Simulation summary

According to r2SCANh, KBa4Bi3O (I4/mcm) has a theoretical Eg (direct) of 1.59 eV, a theoretical band gap including spin-orbit coupling of 1.27 eV, a ρ of 5.93 g/cm^3 and an energy relative to the most stable decomposition products of -40 meV/atom.